Simulation summary

BaLa2In2O7 (space group P42/mnm) by Boltzmann equation in r²SCAN → r2SCAN BTE coherent share of κ_lat at 300 K 28.82 %, mean fractional phonon linewidth at T = 300 K from r²SCAN Boltzmann transport calculations 4.38 %
Ba3CeRuO6 (space group R-3c) by r2SCAN → net spin moment 0.00 μB per atom